First-principles data

AM05 gives Ru3TiSc2Si3 [No. 8] a DOS within ~0.4 eV of EF of 0.445 states/eV per atom.

r2SCAN+rVV10 gives the neutral point defect O_i in Au8Ni4Ba [No. 139] (26-atom host supercell) a DOS within ~0.4 eV of EF of 0.802 states/eV per atom.

PBEsol gives Al2BNAsP [No. 8] an average volume per atom of 14.5 A^3/atom.

HISS predicts that the neutral point defect As_i in Sc3CAs [No. 63] (30-atom host supercell) has a DOS within ~0.4 eV of EF of 0.431 states/eV per atom.

HSE06 gives In2Rh3Mg(10-10) [No. 164] (thickness t = 11.6 Å) a theoretical bandgap of 0.00 eV.

r2SCAN+D3(BJ)-ATM predicts that the point defect Zn_Ga (site 2 of 2) in ordered In1.5Ga0.5O3 [No. 148] (1 out of 4) has a net magnetic moment of the simulation cell (spin only) of 1 μ_B and a largest local spin magnetic moment μ_spin of 0.130 μ_B.

mBEEF gives the neutral point defect V_N (site 1 of 2) in Al5N4As [No. 8] (30 atoms per supercell, pure elements as reference) (remark: doubtful: it includes the strain energy of another functional's geometry) an E_form of 4.39 eV.

HSE06 predicts that V2Ti2ZrN5(1 1 0) [No. 139] (thickness t = 8.5 Å) (remark: doubtful: it includes the strain energy of another functional's geometry) has a surface energy per unit area of 1.10 J m⁻².

r2SCAN gives the (010) surface of Cs2NiPo2 [Immm] (8.4 Å film) a surface energy per unit area of 0.31 J m⁻².

r2SCAN predicts that Sc4Pd2Al [R-3m] has a ΔHf of -0.63 eV per atom.

r2SCAN predicts that the point defect S_Te (site 1 of 2) in Bi3Y8SbTe4 [No. 166] (1 out of 8) has a DOS within ~0.4 eV of EF of 0.407 states/eV per atom.

PBEsol gives VHf4N4(1 0 0) [No. 87] (thickness t = 6.9 Å) a surface energy per unit area of 2.18 J m⁻².

PBEsol gives the neutral point defect In_Se in In3Se2 [No. 43] (30-atom host supercell) a DOS within ~0.4 eV of EF of 0.288 states/eV per atom.

OFR2 predicts that the point defect C_O (3-fold site) in lakargiite (ZrCaO3) (1 out of 24) has a net magnetic moment of the simulation cell (spin only) of 2 μ_B and a largest local spin magnetic moment μ_spin of 0.771 μ_B.

r2SCAN predicts that the (100) surface of BaAuSn [Imm2] (4.9 Å film) has a conduction band minimum below the vacuum level of 2.59 eV.

PET-MAD-S 1.6 (machine-learned potential) predicts that AgAuBaGe2 [No. 119] has a bulk modulus K of 67 GPa.

rVV10 gives a two-dimensional structure of ReMoS3Te [No. 6] (1 monolayer) (remark: doubtful) a WF of 4.07 eV.

PBEsol predicts that Au3Pt [No. 25] has a DOS within ~0.4 eV of EF of 0.451 states/eV per atom.

r2SCAN+SOC predicts that the point defect Au_Pd (site 1 of 3) in Pd5Ca6 [No. 12] (1 out of 15) has a DOS within ~0.4 eV of EF of 0.367 states/eV per atom.

HSE06 gives In2ZnRh4Fe [No. 123] a ΔHf of -0.63 eV per atom.

rev-vdW-DF2 gives Ti2Zr3Sb3 [No. 193] a DOS within ~0.4 eV of EF of 0.913 states/eV per atom.

PBEsol+DMFT predicts that the (100) surface of Fe2B [I4/mcm] (7.5 Å film) has a theoretical bandgap of 0.00 eV. In experiments on bulk Fe2B (I4/mcm), the band gap is 0 eV (a metal, no gap).

SevenNet-l3i5 (machine-learned potential) predicts that Tl4Cr2F2I3Cl3 [C2] has a transverse sound velocity vt of the polycrystalline aggregate of 0.991 km/s and a Debye temperature derived from elastic moduli of 106.0 K.

PBEsol+DMFT predicts that MoW2Ta(1 1 0) [No. 99] (thickness t = 4.5 Å) has a largest long-lived d-shell local moment in the paramagnetic state of 0.166 μ_B, a largest instantaneous d-shell magnetic moment of 1.773 μ_B and an effective mass enhancement of 1.046.

r2SCAN+rVV10 gives NbZr3N4(11-20) [No. 166] (thickness t = 4.8 Å) a WF of 3.31 eV.

r2SCAN+SOC predicts that Cu5Rh [No. 12] (remark: doubtful: it includes the strain energy of another functional's geometry) has a ΔHf of 0.02 eV per atom.

r2SCAN+D3(BJ)-ATM gives the neutral point defect Vac_Te in Pt2VSe4Te2 [No. 12] (27 atoms per supercell, pure elements as reference) (remark: doubtful: it includes the strain energy of another functional's geometry) an E_form of 1.85 eV.

PBEsol gives Zn3WZr4 [No. 123] a wavenumber of the lowest-lying optical phonon at the Brillouin zone centre (negative if imaginary) of 68.88 1/cm.

HSE06 gives the point defect In_Al (next to 2 As and 2 Sb) in ordered Ga0.2Al0.8As0.8Sb0.2 [No. 22] (1 out of 12) a theoretical widest DOS gap near the Fermi level EF of 1.479 eV and a theoretical energy gap between occupied and unoccupied states of 1.479 eV.

r2SCAN predicts that NiRu2Sc3 [No. 123] has an average volume per atom of 16.1 A^3/atom.

LDA gives AuNi2Ta [No. 69] a DOS within ~0.4 eV of EF of 0.804 states/eV per atom.

optPBE-vdW predicts that the point defect Ir_Pt in Ni2PtCo [No. 99] (1 out of 8) (remark: doubtful: it includes the strain energy of another functional's geometry) has an energy of substitution of 0.34 eV.